According to r2SCAN on HSE06 geometries, the point defect Cu(La) in A-La₂O₃ (charge +2, spin 1, about C1 symmetry, nucleus: La with 7 O at 2.29 to 2.69 Å, 2.67 Å from the atom with the most spin) (remark: a lower, rearranged state exists; the isotropic part lacks core polarization) has an isotropic ¹³⁹La hyperfine coupling a of -1.02 MHz and an axial ¹³⁹La hyperfine coupling b (A∥ = a + 2b) of 17.2 MHz.